Calculated properties

1. ScVO<sub>8</sub>Se<sub>2</sub>(011) slab (space group P2<sub>1</sub>/c), top layer a half layer of O, then Se, O, O, a half layer of O and ScO, from the bulk band edges: hybrid DFT (HSE06) electron affinity 4.11 eV
2. CaY2ZrO6 (space group R3), Al on Zr's site: r2SCAN with HSE06 band edges (remark: further charges may be stable) zero phonon line (electron capture at charge 0) 4.65 eV, relaxation energy (electron capture at charge 0) 1.29 eV, mean phonon energy (electron capture at charge 0) 54 meV, lower bound on the Huang Rhys factor (electron capture at charge 0) 24.0, classical barrier to nonradiative capture (electron capture at charge 0) 2.18 eV, emission peak if radiative (electron capture at charge 0) 3.36 eV